DFT results

DFT-PBEsol run on Ti₄AgCu₃ (Amm2) finished: DOS near EF (about ±0.2 eV) = 0.608 states/eV per atom
DFT-PBEsol run on L12 ScIn₃, biaxially strained by -1% in the (111) plane (remark: doubtful) finished: DOS near EF (about ±0.2 eV) = 0.507 states/eV per atom, mean Fermi velocity ⟨vF⟩ = 5.721 10⁵ m/s
RPBE run on SnMoSe₄ (P-6m2) finished: DOS near EF (about ±0.2 eV) = 0.295 states/eV per atom
DFT (r2SCAN) run on Ca₆BiPbN₂ (Fm-3m) finished: DOS near EF (about ±0.2 eV) = 0.440 states/eV per atom
vdW-DF run on hexagonal close-packed zinc, biaxially strained by +0.75% in the (11-20) plane finished: DOS near EF (about ±0.2 eV) = 0.208 states/eV per atom, mean Fermi velocity ⟨vF⟩ = 13.24 10⁵ m/s, ΔE vs. the undeformed cell = 1.340 meV per atom, average in-plane stress (tensile positive) = 1.800 GPa
DFT-PBEsol run on Ti₂Nb₂CoRu₃ (Fmmm), biaxially strained by -2.25% in the (100) plane (remark: doubtful) finished: DOS near EF (about ±0.2 eV) = 1.102 states/eV per atom, ΔE vs. the undeformed cell = 9.103 meV per atom, average in-plane stress (tensile positive) = -3.771 GPa
DFT-PBEsol run on Ti₃NbN₄ (I4/mmm) finished: DOS near EF (about ±0.2 eV) = 0.439 states/eV per atom
RPBE run on HfNbTa2Si2 (Amm2), at 6 GPa finished: DOS near EF (about ±0.2 eV) = 0.677 states/eV per atom
DFT (r2SCAN) run on HfCoGe₂Si₂ (R3m), biaxially strained by -3% in the (11-20) plane finished: DOS near EF (about ±0.2 eV) = 0.250 states/eV per atom
r2SCAN+rVV10 run on Cu₃Bi₃Sn₂ (P4mm) finished: DOS near EF (about ±0.2 eV) = 0.457 states/eV per atom
DFT (r2SCAN) run on L12 Pt3Mn (Pm-3m) finished: DOS near EF (about ±0.2 eV) = 0.681 states/eV per atom, mean Fermi velocity ⟨vF⟩ = 4.703 10⁵ m/s, near-EF spin polarization = 16.03 %, largest single-site spin moment (m_max) = 4.056 Bohr magnetons [measured: ordered moment = 3.64 μB (Cu3Au type, for Mn)]
DFT-PBE run on MoReS₄ (P-6m2) finished: DOS near EF (about ±0.2 eV) = 0.602 states/eV per atom
DFT (r2SCAN) run on VSnPtSe₆ (P3m1), biaxially strained by +2% in the (0001) plane finished: DOS near EF (about ±0.2 eV) = 0.388 states/eV per atom, near-EF spin polarization = 74.32 %, largest single-site spin moment (m_max) = 1.758 Bohr magnetons
RPBE run on GeNiSi (F-43m), biaxially strained by +2% in the (001) plane finished: DOS near EF (about ±0.2 eV) = 0.357 states/eV per atom, mean Fermi velocity ⟨vF⟩ = 7.419 10⁵ m/s, ΔE vs. the undeformed cell = 4.774 meV per atom, average in-plane stress (tensile positive) = 2.586 GPa
PBE+D4 run on rock-salt LaAs (Fm-3m) (remark: doubtful) finished: DOS near EF (about ±0.2 eV) = 0.115 states/eV per atom
DFT-PBE run on Zr₃NiSi₄ (Pm) finished: DOS near EF (about ±0.2 eV) = 0.533 states/eV per atom